r2SCAN molecular dynamics run on trisilicon tetranitride, lattice N atom given an initial recoil energy, β-Si3N4 structure, PKA off the threefold axes with 3 Si neighbors, 182-atom supercell, 0 K, recoil direction ~3° from [11-20] and 60° from the direction to a bonded neighbor, impact parameter 1.4 Å with the N atom 2.5 Å ahead, single trajectory, PKA energy 24.8 eV finished: residual N vacancy count = 1, residual Si vacancy count = 0.00, number of surviving interstitials, off-site atoms and antisites = 2, N_repl (same-species replacements) = 0.00, distance between the initial and final positions of the primary knock-on atom (PKA) = 4.6 angstrom